Calculated properties

Within r2SCAN+rVV10, Na4NpSb3Te8 (R-3m) is found to have a calculated electronic band gap of 0.78 eV.
the cesium silver tin telluride Cs2Ag2SnTe4 (No. 42) was studied in r2SCAN+rVV10 shifted to the HSE06 gap, where its calculated absorption edge offset above Eg equals 0.46 eV, its E_onset (direct absorption, α = 10/μm) equals 2.04 eV, its direct contribution to the absorption coefficient at 589 nm equals 17 per μm and its ideal solar conversion efficiency of a 0.5 micron thick PV cell without phonon-assisted absorption equals 21.8 %.
RbK3Tl4Cl8 (R-3m) was studied in r2SCAN+rVV10, where its ΔEf equals -1.73 eV/atom.
Within r2SCAN+rVV10, intermetallic BaSr3Ir (No. 63) is found to have a volume per atom of 45.6 A^3/atom.
Within r2SCAN meta-GGA, the zirconium indium silicide Zr5In2Si2 (No. 64) is found to have a calculated electronic band gap of 0.00 eV.
intermetallic SrAuAl (No. 187) was studied in r2SCAN meta-GGA, where its calculated energy gap including spin-orbit interaction equals 0.00 eV.
intermetallic CrMn3 (No. 115) was studied in r2SCAN meta-GGA, where its chromium 3d density of states at the Fermi energy per eV per chromium atom equals 0.39 and its manganese 3d density of states at the Fermi energy per eV per manganese atom equals 0.34.
Within r2SCAN+U+rVV10, MnC4H4O4·4H2O (P-1) is found to have a second-order elastic constant C11 of 66.9 GPa, a second-order elastic constant C12 of 30.1 GPa, a second-order elastic constant C13 of 43.2 GPa, a second-order elastic constant C22 of 41.1 GPa, a second-order elastic constant C23 of 31.9 GPa and a second-order elastic constant C33 of 93.5 GPa.
Within r2SCAN+rVV10, C6H12CaN4O9S2 (No. 2) is found to have an electric field gradient Vzz at Ca of -0.87 ×10²¹ V/m², a Ca-site field-gradient asymmetry parameter of 0.63, an abs(CQ) for Ca of 0.861 MHz and a highest nuclear quadrupole resonance frequency of calcium of 0.177 MHz.
Within r2SCAN meta-GGA, intermetallic SrCa2Au6 (No. 71) is found to have a strontium 4d density of states at the Fermi energy per eV per strontium atom of 0.33, a calcium 3d density of states at the Fermi energy per eV per calcium atom of 0.26 and a gold 5d density of states at the Fermi energy per eV per gold atom of 0.036.
the lanthanum zinc silicide La6ZnSi2 (No. 71) was studied in r2SCAN meta-GGA, where its maximum ρλ over the transport axes equals 70.1 ×10⁻¹⁶ Ω m².
Within r2SCAN meta-GGA, the bismuth indium tin oxide BiInSnO6 (No. 102) is found to have an E_hull of 26 meV atom⁻¹, a cohesive energy of the solid of 4.27 eV/atom, a theoretical density of 7.70 g/cm^3 and a formation energy per atom including spin-orbit coupling of -1.434 eV/atom.
Within r2SCAN+rVV10, hydronium nitrate (No. 33) is found to have a mean Bader basin volume V_Bader of N of 5.6 Å^3, a mean Bader basin volume V_Bader of H of 1.3 Å^3 and a mean Bader basin volume V_Bader of O of 15.0 Å^3.
the cesium sodium holmium iodide Cs2NaHoI6 (No. 87) was studied in r2SCAN+rVV10, where its effective mass of holes in the a–b plane equals 2.7 m₀ and its m*h,∥c equals 0.99 m₀.
Within r2SCAN meta-GGA, intermetallic FePt14Ga (No. 38) is found to have a DOS at EF with SOC of 0.90 per eV per atom.
Within r2SCAN meta-GGA, intermetallic Tm2Ni2Sn (No. 127) is found to have a N(EF) of 0.54 per eV per atom.
Within r2SCAN meta-GGA, intermetallic La3PdAg3 (No. 44) is found to have an intensity reflection coefficient at 450 nm of 44 %, an intensity reflection coefficient at 550 nm of 48 %, an intensity reflection coefficient at 633 nm of 53 % and an intensity reflection coefficient at 650 nm of 55 %.
Sr2Pd2Bi (Immm) was studied in r2SCAN+rVV10, where its bandwidth of hyperbolic dispersion equals 1.04 eV and its average interband contribution to Im(ε) in the 800–2500 nm range equals 11.
Within r2SCAN meta-GGA, CaKHF2 (No. 123) is found to have a DOS effective mass md* of the conduction band of 1.5 m₀, an electron effective density of states (Nc) at 300 K of 4.4e+19 cm^-3, a gap to the next-higher conduction band of 1.75 eV, a mh* of 1.4 m₀, a density-of-states mass md* for holes of 3.5 m₀ and a NV (300 K) of 1.7e+20 cm^-3.
intermetallic HfZrNi (No. 69) was studied in r2SCAN meta-GGA, where its Re εr at 633 nm wavelength equals -8.7 and its ε2 at 633 nm equals 23.
barium orthotitanate (No. 14) was studied in r2SCAN meta-GGA, where its second-order elastic constant C44 equals 31.3 GPa, its second-order elastic constant C55 equals 24.3 GPa, its second-order elastic constant C66 equals 33.9 GPa, its second-order elastic constant C15 equals -8.0 GPa, its second-order elastic constant C25 equals -0.9 GPa and its second-order elastic constant C35 equals 3.7 GPa.
Within r2SCAN+U, nickel(III) phosphate (No. 14) is found to have a nearest-neighbour P–O distance of 1.54 angstrom and a nearest-neighbour Ni–O distance of 1.83 angstrom.
Within r2SCAN meta-GGA, the yttrium manganese palladium silicide Y2MnPd3Si4 (No. 115) is found to have a volume scaling exponent of the magnetic moment of 0.74 and a B of 126 GPa.
Within r2SCAN meta-GGA, the barium neptunium oxide Ba6NpO8 (No. 225) is found to have a calculated electronic band gap of 1.02 eV.